DFT results

* trigonal WMo2S2Te4 [P3m1, no. 156], -1% uniaxial strain parallel to [11-20]: r2SCAN+D3(BJ) mean transverse strain ε_trans 0.185 %
* rhombohedral GeTiSe3 [R-3, no. 148], under an applied pressure of 1.5 GPa: r2SCAN+D3(BJ) volume change -3.900 %
* TiVCo4 [F-43m]: PBEsol+DMFT largest local d moment surviving at long times in the paramagnet 0.852 μ_B, max. instantaneous d moment 2.144 μ_B, mass enhancement factor 1.592
* orthorhombic Ag3GeTe4 [Pmn21, no. 31]: HSE (remark: doubtful: it includes the strain energy of another functional's geometry) E_form -0.12 eV atom⁻¹